* barium strontium niobium oxide (Ba₃SrNb₂O₉) (P3̄m1), rubidium on the barium site (12-fold site), 1 out of 9: DSH (remark: doubtful: the k-mesh, or the interpolation on it, may be too coarse) calculated HOMO-LUMO energy gap ΔEHL 0.474 eV
* 15R-silicon carbide (R3m), molybdenum on the silicon site (site 5 of 5), 20% Mo doping: TM calculated HOMO-LUMO energy gap ΔEHL 0.000 eV
* indium gallium arsenide (In₅Ga₂As₇) (R3m), neutral gallium vacancy (site 2 of 2), 42 atoms per supercell: HSE (remark: doubtful: the moment doesn't fit the electron count, so bands are partly filled on this k-mesh) calculated HOMO-LUMO energy gap ΔEHL 0.000 eV, total spin magnetic moment of the cell 1.5 Bohr magnetons, highest spin moment of any atom 0.231 Bohr magnetons
* In₅P₂As₃ (C2), nitrogen on the phosphorus site, 1 out of 6: r²SCAN calculated HOMO-LUMO energy gap ΔEHL 0.194 eV
* cadmium mercury zinc selenide (CdHg₂Zn₂Se₅) (Cm), gallium on the zinc site (site 1 of 2), 1 out of 6: vdW-DF3-opt2 calculated HOMO-LUMO energy gap ΔEHL 0.000 eV
* InSb (P3m1): optB86b-vdW calculated HOMO-LUMO energy gap ΔEHL 0.000 eV
* Pb5SnSSe5 (P1), neutral S-on-Se antisite (site 3 of 5), 36-atom cell: GGA-PBEsol calculated HOMO-LUMO energy gap ΔEHL 0.042 eV
* In₅Ga₃Se₅S₃ (P3m1), neutral sulfur-on-gallium antisite defect (site 3 of 3), 48 atoms per supercell: rVV10 calculated HOMO-LUMO energy gap ΔEHL 0.000 eV
* AlBN2 (Imm2), Zn substituting for B (site 1 of 3), 25% Zn: rev-vdW-DF2 calculated HOMO-LUMO energy gap ΔEHL 0.000 eV
* stannite-type Cu₂HgGeS₄, platinum on the mercury site, 1 out of 4: r2SCAN+rVV10 calculated HOMO-LUMO energy gap ΔEHL 0.000 eV
* cadmium mercury zinc telluride (Cd₂HgZn₂Te₅) (Cm), aluminum on the cadmium site (site 1 of 2), 1 out of 6: BEEF-vdW calculated HOMO-LUMO energy gap ΔEHL 0.000 eV
* Sn4GeSe10 (P-3m1): DFT-LDA calculated HOMO-LUMO energy gap ΔEHL 0.086 eV